InAl₂Sb₃ (P3m1) / PET-OMat-S (machine-learned potential) (remark: doubtful: it includes the strain energy of another functional's geometry) / formation energy 0.24 eV/atom
HgZn₂Se₃ (Immm) / MACE-MPA-0 (machine-learned potential) / volume 21.3 Å³/atom
Hf₃P₂S₃ (P6̄2m), (0001)-plane biaxial strain: -1.5% / PET-MAD-S 1.6 (machine-learned potential) / volume 18.9 Å³/atom
SbAlN₂ (Pmc2₁) / PBEsol / volume 16.1 Å³/atom
SrHfS₃ (P3m1) / PET-MAD-S 1.6 (machine-learned potential) / volume 23.5 Å³/atom
YInN2 (R-3m) / rev-vdW-DF2 / calculated band gap 1.04 eV
BaPbF₆ (R3̄m) / SCAN (remark: doubtful: it includes the strain energy of another functional's geometry) / formation energy -2.91 eV/atom
Hf2WC3 (I4/mmm) / r²SCAN / density of states within about 0.2 eV of the Fermi level 0.331 states/eV per atom
Pb₂HfNbO₆ (P4mm) / MACE-MPA-0 (machine-learned potential) / elastic constant C44 27.49 GPa
Pb₃HfZr₂O₉ (P3m1), (0001)-plane biaxial strain: +1.5% / PBEsol / electron effective mass 0.36 m_e
InGa₂P₃ (P3m1), (0001)-plane biaxial strain: +0.5% / GW (G0W0@LDA) / calculated smallest direct gap 1.625 eV
Ga₅AlAs₆ (Cm) / GFN1-xTB (tight binding) (remark: without LO-TO splitting) / highest zone-center phonon 322 cm-1
MoTe₂, sheet / PBE / formation energy -0.27 eV/atom
AlBN2 (P3m1), +0.75% shear strain between [1-100] and [11-20] / HSE06@PBE / calculated smallest direct gap 6.365 eV
Ni7Au (P4/mmm), -3% biaxial strain in the (001) plane / SevenNet-l3i5 (machine-learned potential) / volume 11.5 Å³/atom
Fe₃Co₂O₅ (R3̄m), uniaxial [0001] strain of -1.5% / PBEsol / largest spin moment on one atom 3.479 μB